Calculated properties

At the r2SCAN level, a (100)-oriented surface of CrMg₁₅S₁₆ (I4/mmm) shows a surface energy γ of 0.50 J/m2. According to G₀W₀@r2SCAN, before the exciton, Ba₃In₄O₉ (R32) has a one-shot GW bandgap before subtracting the exciton binding energy of 3.41 eV.